Simulation summary

crystal	space group	case	theory	remark	result	experiment
Cd₆S₂Se₃Te	P31m	+2.4% uniaxial strain along [0001], other dimensions held	Stillinger-Weber (force field)	-	strain energy 4.960 meV per atom; uniaxial stress (tension positive) 2.367 GPa	-
SiO2	Ima2	+1% biaxial strain in the (001) plane	PBEsol	-	conduction-band effective mass 0.61 m0	SiO2 (amorphous): electron mass = 0.5 m_e (film, tunnelling effective mass, thermally grown thin oxide, Fowler-Nordheim tunnelling)
W₂MoSi₆	C222	-	HSE03	-	calculated Eg (direct) 0.865 eV	-
Al₂PAs	P3m1	-	PET-OMAD-S (machine-learned potential)	-	atomic volume 21.6 Å3/atom	-
Cs2KAsI6	Fm-3m	-	PBE	-	conduction-band effective mass 0.39 m0	-
Cu₃In₅Al	P3m1	-	MACE-MPA-0 (machine-learned potential)	-	GH 21.09 GPa; isotropic Young's modulus in the Voigt–Reuss–Hill (VRH) scheme 56.36 GPa; C11 84.95 GPa; C12 42.75 GPa; C13 43.55 GPa; C33 85.76 GPa	-
molybdenum monophosphide	P6₃/mmc	-	PBEsol	-	density of states within about 0.4 eV of the Fermi energy 0.427 states/eV per atom	-
W₅S₆Se₄	Cm	-0.8% biaxial strain in the (001) plane	LDA	doubtful	conduction-band effective mass 0.56 m0	-
RhPtCo₃Al₁₀	Pm	+2.25% biaxial strain in the (001) plane	PBEsol	-	unit cell dimension a 5.094 Å; b 4.248 Å; lattice parameter c 11.37 Å; mass per unit volume 5.143 g/cc; average distance from each atom to its closest neighbor 2.447 Å; shortest Co–X distance (X in the first shell) 2.362 Å	-
CuZn₂ScSe₄	I-42m	-	LDA	-	lowest optical-branch frequency at the BZ center (negative for an imaginary mode) 64.24 cm-1	-
In₂Mn₂N₃Cl₃	P-6m2	-	PET-OMat-S (machine-learned potential)	-	ΔHf -0.15 eV per atom	-
LiV₂O₄	Fd-3m	-	rSCAN	-	density of states within about 0.4 eV of the Fermi energy 0.347 states/eV per atom; spin polarisation of the electronic states near the Fermi level 92.93 %; largest on-site spin moment 1.425 μB	-